crystal  space group  case  functional  remark  net atomic charge from Bader analysis for one Al atom 1.1 Å from the center of the defect [e]  net atomic charge from Bader analysis for one O atom 2.1 Å from the center of the defect [e]  O Bader charge averaged over 2 atoms located 2.7 Å from the center of the defect [e]  net atomic charge from Bader analysis for one Al atom 2.7 Å from the center of the defect [e]  net atomic charge from Bader analysis for one Al atom 2.8 Å from the center of the defect [e]  O Bader charge averaged over 3 atoms located 2.9 Å from the center of the defect [e]
α-alumina  No. 167  F–Cl defect pair (FO–ClO), q = -2  r2SCAN  leaves out electrons in basins with no nucleus  2.11  -1.67  -1.67  2.27  2.46  -1.65